First-principles data

We ran PBEsol on tetragonal CrFe3Ir4 [I4/mmm] (remark: doubtful; without LO-TO splitting) and found that its highest optical phonon frequency at Γ is 298 cm⁻¹.

We ran PBEsol on Hf incorporated on the Nb sublattice in tetragonal Co8MoNb2Ta [P-4m2] (1 of 4 replaced) (remark: doubtful) and found that its total magnetization of the cell is 3.035 μB.

We ran BEEF-vdW on the (11-20) surface of KLiS [P63/mmc] (6.2 Å film) and found that its IP is 4.41 eV.

When Rh substituting for Ta (site 1 of 2) in 6R-TaSe2 [R3m] (1 in 8) is calculated with SOGGA (remark: doubtful: the cells may differ in a second way, such as a distortion that only some of them made, so their differences needn't come from the stated change), the density of states within about 0.4 eV of the Fermi energy is 0.467 states/eV per atom.

We ran rev-vdW-DF2 on monoclinic Hf2S4Se2Sn [Cm] and found that its volume per atom is 23.7 Å^3/atom.

When Pb3SSeTe [P21/m] is calculated with r2SCAN (remark: doubtful), the average electron effective mass is 0.50 mₑ.

When the (001) face of orthorhombic CoGeNb [Pnma] (d_slab = 3.5 Å) is calculated with HSE06 (remark: doubtful: it includes the strain energy of another functional's geometry), the γ_surf is 2.52 J/m2.

We ran r2SCAN on tetragonal AlAsIn4P4 [I-4m2] and found that its volume per atom is 25.1 Å^3/atom.

We ran PBEsol on the (100) surface of TaB [Cmcm] (8.2 Å film) and found that its γ_surf is 4.50 J/m2.

We ran r2SCAN on the (100) face of tetragonal BaCaSb [P4/nmm] (d_slab = 12.3 Å) and found that its avg. NN distance rNN is 3.295 Å, its geometric slab thickness excluding atomic radii is 11.41 Å and its shortest interatomic distance is 3.133 Å.

When Ba4SiGe [R-3m] is calculated with r2SCAN, the cell parameter a is 5.660 Å and the lattice constant c is 27.73 Å.

When Sr incorporated on the La sublattice in trigonal As2LaMg2 [P-3m1] (1 of 9 replaced) is calculated with HSE06, the density of states within about 0.4 eV of the Fermi energy is 0.261 states/eV per atom.

We ran PBEsol on tetragonal HfMn3Ta2 [P4/mmm] (remark: without LO-TO splitting) and found that its highest optical phonon frequency at Γ is 285 cm⁻¹.

We ran HSE06 on the (10-11) face of trigonal Ag6Ba2In [P-3m1] (d_slab = 8.2 Å) and found that its calculated band gap is 0.00 eV.

We ran LDA on neutral Hf on the Rh site in trigonal HfPRh [P31m] (relative to the pure elements, supercell of 27 atoms) (remark: doubtful: it includes the strain energy of another functional's geometry) and found that its formation energy E_f is 0.89 eV.

We ran HSE06 on orthorhombic LaNbO4 [Cmc2_1] and found that its E_form is -3.24 eV atom⁻¹.

We ran MS0 on F incorporated on the O sublattice (4-fold site) in monoclinic Ba2O5Sc2 [Cm] (1 of 20 replaced) (remark: doubtful: the cell, or its vacuum, may be too small for this result) and found that its calculated maximum gap around the Fermi energy is 1.732 eV and its calculated ε(lowest unoccupied) − ε(highest occupied) is 1.008 eV.

When orthorhombic NbPd4Ta [Cmmm] is calculated with HSE06, the calculated band gap is 0.00 eV.

We ran r2SCAN on a neutral Bi-site vacancy in tetragonal Bi2CuPd9 [P4/mmm] (relative to the pure elements, supercell of 24 atoms) and found that its formation energy E_f is 2.62 eV.

When the (101) face of tetragonal BaPtTi [P4/nmm] (d_slab = 11.6 Å) is calculated with PET-MAD-S 1.6 (machine-learned potential), the γ_surf is 1.01 J/m2.

When monoclinic AgInO8S2 [C2/m] is calculated with r2SCAN, the average electron effective mass is 0.49 mₑ.

When triclinic Cd3HgMgSeTe4 [P1] is calculated with PBEsol+D3, the mixing energy relative to Cd4HgSeTe4 and Mg4HgSeTe4 in the I-4 structure is 1.389 meV per atom.

We ran PBEsol+DMFT on IrCo2Pt [P4/nmm] and found that its long-time d-shell moment in the paramagnet (maximum over sites) is 0.836 μB and its maximum short-time (τ = 0) d-shell moment is 1.665 μB.

We ran r2SCAN on triclinic OsTe4W2 [P-1] and found that its E_form is -0.15 eV atom⁻¹.